Calculated properties

gallium phosphide (GaP) (#216), Sc substituting for Ga at the (110) antiphase boundary, after in-plane sliding from the ideal configuration, defect charge 0, with respect to the same defect in the bulk; PBEsol on rescaled r²SCAN geometries (VASP) (remark: not checked against measurements; the reference site may not be converged); E$_{site}$ at d = 0.9 Å from the fault center (neighbors: 3 P, 1 Ga): 0.719 eV; E$_{seg}$ (2.9 Å from the fault midplane, coordinated by 4 P): -0.166 eV
AlSb (F-43m), As on Sb's site at the intrinsic stacking fault on (111), charge 0, relative to its site in the bulk; PBEsol on rescaled r²SCAN geometries (VASP) (remark: not checked against measurements); segregation energy E$_{seg}$ (negative if favourable) in locally hexagonal stacking, 0.5 Å from the fault centre on the anion-face side: 0.015 eV; relative energy of the site with local hexagonal stacking 3.1 Å from the fault midplane on the cation-face side: 0.010 eV; relative defect energy ΔE at a cubic (k) site 4.0 Å from the fault mid-plane towards the anion-polar face: 0.006 eV
Al (Fm-3m), Ge on Al's site at the intrinsic stacking fault on (111), relative to its site in the bulk; PBEsol on rescaled r²SCAN geometries (VASP) (remark: not checked against measurements); E$_{seg}$ (hexagonal stacking, 1.2 Å from the fault midplane): -0.063 eV; E$_{site}$ at d = 3.5 Å from the fault center (cubic layer): -0.006 eV
Ge (Fd-3m), Hf on Ge's site at the extrinsic stacking fault on (111), charge 0, relative to its site in the bulk; PBEsol on rescaled r²SCAN geometries (VASP) (remark: not checked against measurements); E$_{site}$ at d = 1.2 Å from the fault center (cubic layer): -0.107 eV; E$_{seg}$ (hexagonal stacking, 2.0 Å from the fault midplane): -0.148 eV; E$_{seg}$ (hexagonal stacking, 4.5 Å from the fault midplane): -0.160 eV
Si (#227), Sn_Si at the ISF on the (111) plane, q = 0, with respect to the same defect in the bulk; r²SCAN (VASP) (remark: not checked against measurements); E$_{seg}$ (hexagonal stacking, 0.4 Å from the fault midplane): -0.071 eV; E$_{seg}$ (hexagonal stacking, 2.8 Å from the fault midplane): -0.051 eV; E$_{site}$ at d = 3.6 Å from the fault center (cubic layer): -0.015 eV; E$_{site}$ at d = 5.9 Å from the fault center (cubic layer): 0.003 eV; E$_{site}$ at d = 9.8 Å from the fault center (cubic layer): 0.000 eV
Ru (#225), interstitial hydrogen at an intrinsic stacking fault on the (111) plane, with respect to its lowest-energy site in the bulk; RPBE on rescaled r²SCAN geometries (VASP) (remark: not checked against measurements); E$_{seg}$ (2.2 Å from the fault midplane, coordinated by 6 Ru): 0.134 eV; E$_{seg}$ (4.3 Å from the fault midplane, coordinated by 6 Ru): 0.015 eV
indium phosphide (InP) (#216), C_In at the ISF on the (111) plane, q = +1, with respect to the same defect in the bulk on the polar fault's low-energy side; HSE06 on r²SCAN geometries (VASP) (remark: not checked against measurements; uncertain by about 0.005 eV from the potential step across the fault); relative energy of the site with local hexagonal stacking 0.4 Å from the fault midplane on the cation-face side: 0.018 eV; segregation energy E$_{seg}$ (negative if favourable) in locally hexagonal stacking, 3.0 Å from the fault centre on the anion-face side: 0.088 eV; site energy ΔE in a cubic stacking environment, 3.9 Å from the centre of the planar defect towards the cation-terminated face: -0.030 eV
SiC (#216), C_Si at the ISF on the (111) plane, q = 0, with respect to the same defect in the bulk; HSE06 on r²SCAN geometries (VASP) (remark: not checked against measurements); relative energy of the site with local hexagonal stacking 0.3 Å from the fault midplane on the cation-face side: 0.015 eV; segregation energy E$_{seg}$ (negative if favourable) in locally hexagonal stacking, 2.2 Å from the fault centre on the anion-face side: 0.043 eV; site energy ΔE in a cubic stacking environment, 2.8 Å from the centre of the planar defect towards the cation-terminated face: -0.015 eV
Ag (#225), Bi_Ag at the ISF on the (111) plane, with respect to the same site in the bulk; PBEsol on rescaled r²SCAN geometries (VASP) (remark: not checked against measurements); E$_{seg}$ (hexagonal stacking, 1.2 Å from the fault midplane): -0.079 eV; E$_{site}$ at d = 3.6 Å from the fault center (cubic layer): -0.036 eV
gallium arsenide (GaAs) (#216), Bi substituting for As at the (110) antiphase boundary, after in-plane sliding from the ideal configuration, defect charge 0, with respect to the same defect in the bulk; PBEsol on rescaled r²SCAN geometries (VASP) (remark: not checked against measurements; the reference site may not be converged); E$_{site}$ at d = 1.1 Å from the fault center (neighbors: 1 As, 3 Ga): -0.237 eV; E$_{seg}$ (3.0 Å from the fault midplane, coordinated by 4 Ga): 0.047 eV
aluminum phosphide (AlP) (#216), Ti_Al at the ISF on the (111) plane, q = +1, with respect to the same defect in the bulk on the polar fault's low-energy side; HSE06 on r²SCAN geometries (VASP) (remark: not checked against measurements; uncertain by about 0.005 eV from the potential step across the fault); relative energy of the site with local hexagonal stacking 0.4 Å from the fault midplane on the cation-face side: 0.003 eV; segregation energy E$_{seg}$ (negative if favourable) in locally hexagonal stacking, 2.8 Å from the fault centre on the anion-face side: 0.034 eV; site energy ΔE in a cubic stacking environment, 3.6 Å from the centre of the planar defect towards the cation-terminated face: -0.007 eV
intermetallic Al$_{3}$Sc (#221), Ru substituting for Al at the (111) antiphase boundary, displacement vector 1/2[1$\bar{1}$0], relative to its bulk site; RPBE on rescaled r²SCAN geometries (VASP) (remark: not checked against measurements); E$_{site}$ at d = 1.1 Å from the fault center (neighbors: 8 Al, 4 Sc): 0.128 eV; E$_{site}$ at d = 1.1 Å from the fault center (neighbors: 9 Al, 3 Sc): -0.230 eV
Au (Fm-3m), Pd on Au's site at the coherent twin boundary on (111), relative to its site in the bulk; PBEsol on rescaled r²SCAN geometries (VASP) (remark: not checked against measurements); E$_{seg}$ (hexagonal stacking, 0.0 Å from the fault midplane): 0.040 eV; E$_{site}$ at d = 2.4 Å from the fault center (cubic layer): 0.024 eV
indium antimonide (InSb) (#216), Al_In at the ISF on the (111) plane, q = 0, with respect to the same defect in the bulk; r²SCAN (VASP) (remark: not checked against measurements); relative energy of the site with local hexagonal stacking 0.5 Å from the fault midplane on the cation-face side: 0.014 eV; segregation energy E$_{seg}$ (negative if favourable) in locally hexagonal stacking, 3.3 Å from the fault centre on the anion-face side: 0.016 eV; site energy ΔE in a cubic stacking environment, 4.3 Å from the centre of the planar defect towards the cation-terminated face: 0.003 eV; relative defect energy ΔE at a cubic (k) site 7.1 Å from the fault mid-plane towards the anion-polar face: 0.006 eV
gallium antimonide (GaSb) (#216), He occupying an interstitial site at an APB on the (110) plane, 0 charge state, referenced to its preferred site in the bulk; PBEsol on rescaled r²SCAN geometries (VASP) (remark: not checked against measurements); E$_{site}$ at d = 1.1 Å from the fault center (neighbors: 3 Ga, 1 Sb): 0.031 eV; E$_{seg}$ (3.2 Å from the fault midplane, coordinated by 4 Ga): -0.004 eV